DFT results

rhombohedral gadolinium iridium oxide Gd6IrO12 (space group R-3, #148); r2SCAN; mh (∥ ab) 3.7 mₑ; m*h,∥c 10 mₑ
tetragonal barium platinum silver germanide Ba2Pt3AgGe4 (space group P-4m2, #115); r2SCAN; real relative permittivity (n² − k²) at 633 nm -9.1; imaginary part of the dielectric function at 633 nm 14
Bi3Sb2 (space group Cm); r2SCAN+rVV10 (remark: metallic, and in good metals electrons carry most of the heat); ratio of bulk modulus to shear modulus 1.82; longitudinal sound velocity vL 2.72 km s⁻¹; transverse speed of sound 1.53 km s⁻¹; mean sound velocity vm 1.70 km s⁻¹; ΘD 157 K; amorphous limit of the lattice thermal conductivity 0.31 W/m-K
triclinic Na4Si2Se5 (space group P-1, #2); r2SCAN; average QTAIM charge of Na 0.86 e; average QTAIM charge of Si 1.66 e; average QTAIM charge of Se -1.35 e
rhombohedral lanthanum zirconium oxide La6ZrO12 (space group R-3, #148); r2SCAN; magnetic ordering (Curie) temperature 180 K; MFA critical temperature Tc 310 K; Curie-Weiss temperature θCW 310 K; spin wave (SW) bandwidth WSW 1040 meV
tetragonal Hf-Co compound HfCo7 (space group P4/mmm, #123); r2SCAN; reflectance at 450 nm 59 %; reflectance at 550 nm 62 %; reflectance at 633 nm 62 %; reflectance at 650 nm 62 %
tetragonal chromium titanium fluoride CrTiF6 (space group I4/mmm, #139); r2SCAN+U; EFG tensor eigenvalue Vzz for Cr -8.68 ×10²¹ V/m²; EFG asymmetry parameter η at the Cr site 0.01; Cr quadrupolar coupling constant CQ (absolute value) 31.5 MHz; highest NQR transition frequency for Cr 15.7 MHz; EFG tensor eigenvalue Vzz for Ti -4.30 ×10²¹ V/m²; EFG asymmetry parameter η at the Ti site 0.00
rhombohedral potassium neodymium iridium oxide K2Nd2IrO7 (space group R-3c, #167); r2SCAN; Ir spin moment magnitude (with SOC, without 4f moments) 1.11 μ_B
tetragonal Sc-Mg-Zr compound Sc2Mg3Zr (space group P4/mmm, #123); r2SCAN; shear elastic modulus 33.4 GPa; tensile modulus 84.2 GPa; Poisson's ratio 0.26; D_calc 3.09 g/cm³; bulk modulus −V(∂P/∂V) 58.5 GPa; universal elastic anisotropy index 4.7
orthorhombic Ti-Mo-Sn compound Ti2MoSn (space group Cmcm, #63); r2SCAN; single-crystal elastic constant C44 59.4 GPa; single-crystal elastic constant C55 88.2 GPa; single-crystal elastic constant C66 90.6 GPa
monoclinic Ni-Au compound NiAu5 (space group C2/m, #12); r2SCAN; unsigned on-site spin magnetic moment (Ni, w/ SOC) 0.63 μ_B
orthorhombic ordered Ba0.5Sr0.5Pt5 (space group Pmmm, #47); r2SCAN; ħω_p 4.31 eV; √⟨v_F²⟩ 5.13 ×10⁵ m/s; interconnect figure of merit ρλ 14.6 ×10⁻¹⁶ Ω m²; lowest Drude plasma frequency 4.08 eV; largest principal plasma frequency 4.73 eV; ρλ product along the best axis 11.4 ×10⁻¹⁶ Ω m²